decomposition of surface-bound CH3C(O)O to surface-bound CH2C(O)O and hydrogen adatom on Rh(100) by rev-vdW-DF2 (remark: this method missed its lab check) → forward barrier Ea,fwd, referenced to the adsorbed reactant 0.59 eV
the reaction MoOCl3* → MoOCl2* + Cl* on Mo(110) precovered with 14.3 Zn per nm², 1.12 nm² cell by r²SCAN+rVV10//rev-vdW-DF2 (remark: the same calculation in rev-vdW-DF2 missed its lab check on clean surfaces' barriers) → forward barrier Ea,fwd, referenced to the adsorbed reactant 0.42 eV, apparent activation barrier, referenced to the gas-phase reactant -1.91 eV, transition-state energy relative to that on the clean surface, both referenced to the gas phase 3.66 eV
reaction Ir(cod)(Cp)* → Ir(cod)* + (Cp)* on Ir(111) precovered with 1.2 (Cp) per nm², 1.61 nm² cell, cod: 1,5-cyclooctadiene by RPBE//rev-vdW-DF2 (remark: DFT didn't follow the whole path; the reactant is unbound in this method, so this means little) → forward barrier Ea,fwd, referenced to the adsorbed reactant 1.38 eV
the reaction Ti(CH3)2Cp2* → Ti(CH3)2(Cp)* + (Cp)* on Si-terminated C54-TiSi2(111) precovered with 5.5 I per nm², 1.82 nm² cell by optB88-vdW//rev-vdW-DF2 (remark: the same calculation in rev-vdW-DF2 missed its lab check on clean surfaces' barriers; the surface itself rearranges; DFT didn't follow the whole path) → forward barrier Ea,fwd, referenced to the adsorbed reactant 1.42 eV
decomposition of adsorbed CH3OH to adsorbed CH3 and adsorbed OH on Ru(0001) with 11.8 preadsorbed O atoms per nm², 1.02 nm² surface supercell by optB88-vdW//rev-vdW-DF2 (remark: the same calculation in rev-vdW-DF2 missed its lab check on clean surfaces' barriers; the barrier may be too high, as the path starts above the reactants' lowest state) → forward barrier Ea,fwd, referenced to the adsorbed reactant 2.26 eV, ETS − E(separately adsorbed products) 1.79 eV, apparent activation barrier, referenced to the gas-phase reactant 1.45 eV, transition-state energy relative to that on the clean surface, both referenced to the gas phase 0.57 eV